Calculated properties

| Crystal | Space group | Functional | Lowest optical phonon at the zone centre (negative if imaginary) [cm⁻¹] |
|---|---|---|---|
| LaNi4Sn | Cmmm | r²SCAN | 86.85 |